Calculations on 1,3-dimethylimidazol-2-ylidene adsorbed on bare Ru(0001) (coverage 0.99 per nm², intact) with vdW-DF2 yield a shortest C(adsorbate)-Ru(surface) bond length of 2.18 Å.